At the r²SCAN+rVV10 level, an inhibitor layer of octylphosphonic acid (bound by OctPO3H2 + NH2* → PC8H18O3* + NH3) on a-Si3N4 with 4.3 NH2/nm² and 4.3 NH/nm² (lateral cell area 1.16 nm², 0.9 molecules per square nanometre) (remark: one patch of a glass that a learned potential made; the slab has a lower form) shows a mean length of the O-Si bonds to the surface of 1.68 Å, a mean Bader charge of a molecule's largest adsorbed fragment of -0.95 e and a change in the cell's dipole moment from the uninhibited surface (positive if its positive end points outward) of -0.26 e Å.